Calculations on ordered PtSe0.5S0.5 (P4_2, no. 77) with DFT (r2SCAN) yield an energy relative to the composition-weighted average of PtS and PtSe in their P42/m forms of 31.49 meV per atom.